{"formula": "elemental silicon", "case": "complex of a substitutional B dopant and a substitutional Ga dopant, spin state with total moment 1 μB for defect charge -1 and 0 μB for defect charge -2", "xc": "HISS + one-dimensional multiphonon theory with HSE06 coupling", "remark": "the pair isn't bound at some charges; from an extrapolated curve; other routes probably dominate; such values missed their lab check badly, and real capture can be far faster", "hole trapping cross-section at room temperature, direct multiphonon mechanism, trap charge -2 before capture [cm²]": 1.2e-15}
{"formula": "surface reaction RhCl(CO)2_ads → Rh(CO)2_ads + Cl_ads on Rh(111) with 5.0 × 10¹⁴ cm⁻² of preadsorbed C2H5", "case": "slab area 1.01 × 10⁻¹⁴ cm² per cell", "xc": "harmonic transition-state theory on RPBE//rev-vdW-DF2", "remark": "the layer rearranges into a higher form than its reference, and a lower one may exist; may be too fast, as any rise to the separated fragments isn't counted", "log₁₀ of the forward rate constant k_f (s⁻¹) at 200 °C": 11.8, "log₁₀ of the forward rate constant k_f (s⁻¹) at 300 °C": 12.0, "log₁₀ of the forward rate constant k_f (s⁻¹) at 400 °C": 12.2}